DFT results

Calculations on a surface Mg atom (bonded to 5 O, and to N of the adsorbate; 0.1 Å above the adsorbate-free surface's top heavy atom) beside intact adsorbed SiH3(NMe2) on bare MgO(100) (coverage 0.71 per nm²) with r²SCAN+rVV10 yield a shortest bond length Mg-O of 2.02 Å, a longest bond length Mg-O of 2.24 Å and a bond length Mg-N (to the adsorbate) of 2.43 Å.